Calculated properties

According to DFT-PBEsol, Co2PdSi6 (P-3m1) has a ρ<sub>calc</sub> of 5.377 g/cc, an average nearest-neighbor distance of 2.290 angstrom, a unit cell dimension a of 3.820 angstrom, a c-axis lattice parameter of 9.601 angstrom and an average distance from the Pd site to its 8 nearest neighbors of 2.465 angstrom.

According to DFT-PBEsol, Cu2AlSn (P-6m2) has a ρ<sub>calc</sub> of 6.821 g/cc, an average nearest-neighbor distance of 2.489 angstrom, a unit cell dimension a of 3.921 angstrom, a c-axis lattice parameter of 4.986 angstrom and an average distance from the Cu site to its 8 nearest neighbors of 2.562 angstrom.